{"formula": "Sr2MgB2O6", "sg": "C2/m", "case": "+0.75% biaxial strain in the (010) plane", "xc": "DFT-PBE", "energy relative to the unstrained cell [meV/atom]": 0.584, "mean in-plane stress, positive in tension [GPa]": 1.375}
{"formula": "Al3P2As", "sg": "P3m1, #156", "case": "uniaxial strain ε = +0.5% along [0001]", "xc": "GFN1-xTB (tight binding)", "energy relative to the unstrained cell [meV/atom]": 0.211, "uniaxial stress, positive in tension [GPa]": 0.613}
{"formula": "La2CrO6", "sg": "I-42m, #121", "case": "ε_biax = -1.5% in the (001) plane, all other strains zero", "xc": "PET-OMat-S (machine-learned potential)", "energy relative to the unstrained cell [meV/atom]": 4.944, "mean in-plane stress, positive in tension [GPa]": -3.389}
{"formula": "Si3GeSn2", "sg": "Imm2, #44", "case": "-1% isotropic strain within the (001) plane", "xc": "GFN1-xTB (tight binding)", "energy relative to the unstrained cell [meV/atom]": 1.665, "mean in-plane stress, positive in tension [GPa]": -0.853}
{"formula": "W2MoO9", "sg": "Cmmm, #65", "case": "+1% isotropic strain within the (001) plane", "xc": "DFT-PBEsol", "energy relative to the unstrained cell [meV/atom]": 3.609, "mean in-plane stress, positive in tension [GPa]": 4.469}
{"formula": "Bi3Sb5", "sg": "R3m, #160", "case": "-1.5% isotropic strain within the (0001) plane", "xc": "MACE-MPA-0+D3(BJ) (machine-learned potential)", "energy relative to the unstrained cell [meV/atom]": 2.231, "mean in-plane stress, positive in tension [GPa]": -0.750}
{"formula": "tungsten diselenide", "case": "two-dimensional (2D) nanosheet, strained +3% along both in-plane axes", "xc": "PET-OMat-S (machine-learned potential)", "energy relative to the unstrained cell [meV/atom]": 23.73, "mean in-plane stress, positive in tension [N/m]": 3.798}
{"formula": "magnesium oxide", "sg": "Fm-3m, #225", "case": "ε_biax = +3% in the (111) plane, all other strains zero", "xc": "rigid-ion Morse (force field)", "energy relative to the unstrained cell [meV/atom]": 20.04, "mean in-plane stress, positive in tension [GPa]": 10.46}
{"formula": "ordered Ge0.5Si0.5O2", "sg": "P21/c, #14", "case": "uniaxial strain ε = +1% along [001]", "xc": "PET-OMAD-S+D3(BJ) (machine-learned potential)", "energy relative to the unstrained cell [meV/atom]": 0.831, "uniaxial stress, positive in tension [GPa]": 3.170}
{"formula": "cadmium chloride", "case": "two-dimensional (2D) nanosheet, strained +2% along both in-plane axes", "xc": "MACE-MPA-0 (machine-learned potential)", "energy relative to the unstrained cell [meV/atom]": 3.733, "mean in-plane stress, positive in tension [N/m]": 0.641}
{"formula": "WSeTe", "sg": "P63mc, #186", "case": "ε_biax = +1.5% in the (0001) plane, all other strains zero", "xc": "PBE+D3(BJ)", "energy relative to the unstrained cell [meV/atom]": 5.952, "mean in-plane stress, positive in tension [GPa]": 2.809}
{"formula": "zincospiroffite (Zn2Te3O8)", "case": "+1% isotropic strain within the (001) plane", "xc": "PET-OMat-S (machine-learned potential)", "energy relative to the unstrained cell [meV/atom]": 0.863, "mean in-plane stress, positive in tension [GPa]": 0.892}
{"formula": "bismuth antimonate", "sg": "Cmmm, #65", "case": "uniaxial strain ε = +2.4% along [001]", "xc": "PBE+D3", "energy relative to the unstrained cell [meV/atom]": 5.154, "uniaxial stress, positive in tension [GPa]": 4.562}
{"formula": "CoNi2Cu4", "sg": "Imm2", "case": "+2.25% uniaxial strain along [010], other dimensions held", "xc": "MACE-MPA-0 (machine-learned potential)", "energy relative to the unstrained cell [meV/atom]": 3.484, "uniaxial stress, positive in tension [GPa]": 4.245}
{"formula": "shandite Ni3Pb2S2", "case": "ε_biax = +2% in the (0001) plane, all other strains zero", "xc": "vdW-DF2", "energy relative to the unstrained cell [meV/atom]": 5.468, "mean in-plane stress, positive in tension [GPa]": 2.159}
{"formula": "rock-salt lead telluride", "case": "-1% isotropic strain within the (001) plane", "xc": "DFT-PBEsol", "energy relative to the unstrained cell [meV/atom]": 2.861, "mean in-plane stress, positive in tension [GPa]": -1.394}
{"formula": "LiNbO3-type manganese metastannate", "case": "+1% isotropic strain within the (0001) plane", "xc": "DFT-PBEsol", "energy relative to the unstrained cell [meV/atom]": 2.173, "mean in-plane stress, positive in tension [GPa]": 2.990}
{"formula": "copper(I) sulfide", "sg": "Pn-3m, #224", "case": "-1.5% isotropic strain within the (001) plane", "xc": "DFT-PBEsol", "energy relative to the unstrained cell [meV/atom]": 0.182, "mean in-plane stress, positive in tension [GPa]": -0.075}
{"formula": "NiCu3", "sg": "R-3m, #166", "case": "-2% isotropic strain within the (0001) plane", "xc": "CHGNet 0.3.0 (machine-learned potential)", "energy relative to the unstrained cell [meV/atom]": 7.952, "mean in-plane stress, positive in tension [GPa]": -5.724}
{"formula": "α-Si3N4", "sg": "P31c", "case": "-1.5% biaxial strain in the (10-10) plane", "xc": "DFT-PBEsol", "energy relative to the unstrained cell [meV/atom]": 6.928, "mean in-plane stress, positive in tension [GPa]": -7.114}
{"formula": "wurtzite cadmium sulfide", "sg": "P63mc, #186", "case": "uniaxial strain ε = +3% along [11-20]", "xc": "DFT-PBEsol", "energy relative to the unstrained cell [meV/atom]": 3.232, "uniaxial stress, positive in tension [GPa]": 1.466}
{"formula": "WMoS2Se2", "sg": "P-6m2", "case": "-4.5% biaxial strain in the (0001) plane", "xc": "GFN1-xTB (tight binding)", "energy relative to the unstrained cell [meV/atom]": 48.98, "mean in-plane stress, positive in tension [GPa]": -10.37}
{"formula": "Mn2FePtNi12", "sg": "Pmmm, #47", "case": "ε_biax = +2% in the (010) plane, all other strains zero", "xc": "MACE-MPA-0 (machine-learned potential)", "energy relative to the unstrained cell [meV/atom]": 11.44, "mean in-plane stress, positive in tension [GPa]": 7.511}
{"formula": "ordered ZnS0.5Se0.5", "sg": "P-4m2, #115", "case": "-0.75% isotropic strain within the (110) plane", "xc": "PET-OMat-S (machine-learned potential)", "energy relative to the unstrained cell [meV/atom]": 0.639, "mean in-plane stress, positive in tension [GPa]": -0.628}
{"formula": "FePb2TaO6", "sg": "Fm-3m, #225", "case": "uniaxial strain ε = -1% along [001]", "xc": "PET-OMat-S (machine-learned potential)", "remark": "not the ground state", "energy relative to the unstrained cell [meV/atom]": 0.622, "uniaxial stress, positive in tension [GPa]": -1.645}
{"formula": "MnZnOTe", "sg": "P3m1, #156", "case": "-1% isotropic strain within the (0001) plane", "xc": "CHGNet 0.3.0 (machine-learned potential)", "remark": "doubtful: it relaxed to a cell whose proportions differ from the given one's by over 8%", "energy relative to the unstrained cell [meV/atom]": 1.261, "mean in-plane stress, positive in tension [GPa]": -0.828}
{"formula": "KLaTi2O6", "sg": "Amm2", "case": "+2% uniaxial strain along [100]", "xc": "DFT-PBEsol", "energy relative to the unstrained cell [meV/atom]": 3.677, "uniaxial stress, positive in tension [GPa]": 5.053}
{"formula": "ordered In0.8Ga0.2Sb", "sg": "R3m, #160", "case": "uniaxial strain ε = -1% along [11-20]", "xc": "DFT-PBE", "energy relative to the unstrained cell [meV/atom]": 0.589, "uniaxial stress, positive in tension [GPa]": -0.533}
{"formula": "ecandrewsite (zinc metatitanate)", "case": "uniaxial strain ε = +2.4% along [11-20]", "xc": "DFT-PBE", "energy relative to the unstrained cell [meV/atom]": 3.334, "uniaxial stress, positive in tension [GPa]": 4.373}
{"formula": "ordered Sn0.25Si0.25Ge0.5", "sg": "R3m, #160", "case": "uniaxial strain ε = +1.6% along [0001]", "xc": "GFN1-xTB (tight binding)", "energy relative to the unstrained cell [meV/atom]": 2.042, "uniaxial stress, positive in tension [GPa]": 1.488}
{"formula": "HfWTi2O8", "sg": "Cmmm", "case": "-3% uniaxial strain along [100]", "xc": "DFT-PBEsol", "remark": "doubtful", "energy relative to the unstrained cell [meV/atom]": 15.09, "uniaxial stress, positive in tension [GPa]": -14.78}
{"formula": "Mn3Co3Sn2", "sg": "P-4m2", "case": "-0.8% biaxial strain in the (001) plane", "xc": "MACE-MPA-0 (machine-learned potential)", "energy relative to the unstrained cell [meV/atom]": 0.992, "mean in-plane stress, positive in tension [GPa]": -1.442}